## AlRu<sub>2</sub>Nb(110) (#123), 8.7 Å thick
DFT-LDA results
nearest-neighbor distance averaged over all atoms: 2.561 Å
separation of the film's two opposite outermost atomic planes: 6.649 Å
smallest interatomic separation: 2.498 Å

## Sn<sub>2</sub>CuAu(10-10) (#164), 11.0 Å thick
DFT (PBEsol) results
nearest-neighbor distance averaged over all atoms: 2.644 Å
separation of the film's two opposite outermost atomic planes: 9.390 Å
smallest interatomic separation: 2.608 Å

## WSn2 (P6222), (0001) surface, 5.0 Å film
r2SCAN meta-GGA results
nearest-neighbor distance averaged over all atoms: 2.756 Å
separation of the film's two opposite outermost atomic planes: 3.161 Å
smallest interatomic separation: 2.756 Å

## silica, (100) thin film, thickness of about 8 Å, with substitution of the outermost O by Se
DFT (PBE) results
nearest-neighbor distance averaged over all atoms: 1.769 Å
vertical height h between the lowest and highest atoms: 5.681 Å
nearest-neighbor distance between a substituted site and the rest of the film: 2.205 Å

## SnTiSe<sub>4</sub> (#11), 2D sheet, thickness 1 layer
PBE+D3(BJ) results
nearest-neighbor distance averaged over all atoms: 2.587 Å
vertical height h between the lowest and highest atoms: 3.259 Å
lattice constant a: 3.679 Å
lattice parameter b: 12.82 Å

## Ge<sub>3</sub>Si<sub>2</sub>C<sub>3</sub>(11-20) (#156), 8.2 Å thick
DFT (PBE) results
nearest-neighbor distance averaged over all atoms: 1.931 Å
separation of the film's two opposite outermost atomic planes: 8.710 Å
smallest interatomic separation: 1.357 Å

## RuMo(11-20) (#187), 9.6 Å thick
DFT (PBEsol) results
nearest-neighbor distance averaged over all atoms: 2.583 Å
separation of the film's two opposite outermost atomic planes: 7.973 Å
smallest interatomic separation: 2.531 Å

## AlZnMn<sub>2</sub>(110) (#123), 3.8 Å thick
DFT (PBEsol) results
nearest-neighbor distance averaged over all atoms: 2.563 Å
separation of the film's two opposite outermost atomic planes: 2.150 Å
smallest interatomic separation: 2.558 Å

## ZnHgCdTe<sub>3</sub>(010) (#44), 6.7 Å thick
r2SCAN meta-GGA results
nearest-neighbor distance averaged over all atoms: 2.714 Å
separation of the film's two opposite outermost atomic planes: 4.992 Å
smallest interatomic separation: 2.607 Å

## indium(I) bromide(010) (#63), 6.0 Å thick
DFT (PBEsol) results
nearest-neighbor distance averaged over all atoms: 2.972 Å
separation of the film's two opposite outermost atomic planes: 3.466 Å
smallest interatomic separation: 2.972 Å

## RuReTi<sub>2</sub>(110) (#225), 6.6 Å thick
DFT (PBE) results
nearest-neighbor distance averaged over all atoms: 2.634 Å
separation of the film's two opposite outermost atomic planes: 4.306 Å
smallest interatomic separation: 2.612 Å

## Ce2TeI2 (R-3m), sheet, 1 layer
PBE+D3(BJ) results
nearest-neighbor distance averaged over all atoms: 3.148 Å
vertical height h between the lowest and highest atoms: 7.678 Å
lattice constant a: 4.349 Å

## RuO2 (I41/amd), (110) surface, 6.7 Å film
DFT (PBEsol) results
nearest-neighbor distance averaged over all atoms: 1.907 Å
separation of the film's two opposite outermost atomic planes: 5.250 Å
smallest interatomic separation: 1.877 Å

## Li<sub>2</sub>ClI(11-20) (#166), 4.0 Å thick
DFT (PBE) results
nearest-neighbor distance averaged over all atoms: 2.415 Å
separation of the film's two opposite outermost atomic planes: 2.892 Å
smallest interatomic separation: 2.323 Å

## ferroelectric LiNbO3 (R3c), (11-20) surface, 5.1 Å film
DFT (PBEsol) results
nearest-neighbor distance averaged over all atoms: 1.853 Å
separation of the film's two opposite outermost atomic planes: 4.730 Å
smallest interatomic separation: 1.785 Å

## BiSbTe<sub>3</sub> (#160), 2D sheet, thickness 1 layer
r2SCAN+D3(BJ) results
nearest-neighbor distance averaged over all atoms: 3.054 Å
vertical height h between the lowest and highest atoms: 7.471 Å
lattice constant a: 4.316 Å